First-principles data

Compound, Space group, Case, Theory, Result
Sr2CoOsO6(101), I4/m, "terminated by O over SrO, O and Os", r2SCAN, work function Φ 3.80 eV
ordered Cd0.75Zn0.25S, P-43m, Li dopant on a Cd site (LiCd), HSE06, (-/+) transition level above the valence band 0.40 eV; (-/+) transition level below the conduction band 1.93 eV